DFT results

When a single Pt adatom on W(110) under 1.5% of biaxial compression is calculated with transition-state theory on r2SCAN+rVV10 (remark: not checked against measurements), the rate per path of hopping in the easiest direction (25 °C) is 3.1 s⁻¹, the rate per path of hopping in the easiest direction (100 °C) is 610 s⁻¹, the rate per path of hopping in the easiest direction (250 °C) is 260000 s⁻¹ and the rate per path of hopping in the easiest direction (400 °C) is 7.2e+06 s⁻¹.
When HI adsorbed on Rh(111) precovered with 1.9 acac per nm² (1.57 nm² cell, acac: acetylacetonate) is calculated with RPBE//rev-vdW-DF2 (remark: the same calculation in rev-vdW-DF2 missed its lab check on clean surfaces), the adsorption energy (negative if bound) is 0.15 eV.
We ran RPBE//r2SCAN+rVV10 on the reaction H* + H* → H2(g) (recombinative desorption) at the two atoms of one dimer (Si-H and Si-H) on H-covered 3C-SiC(001) 2×1 surface (1.52 nm² surface cell) (remark: not checked against measurements; other bonds change too) and found that its reaction energy (to the separated products) is 2.64 eV, its reaction energy (to the adsorbed products, before desorption) is 2.78 eV and its desorption energy of the gaseous product is -0.14 eV.
We ran DFT (r2SCAN) on W_Ga with added H near the a-HfO2/a-InGaZnO4 interface (z = 6.1 Å into amorphous InGaZnO4, with z = 0 at interface 1) (remark: one site in one model; one charge is only metastable; includes a wider rearrangement of the stack; an unsure charge correction; not checked against measurements) and found that its transition level above valence band of amorphous InGaZnO4 (+4/+3) is 2.75 eV.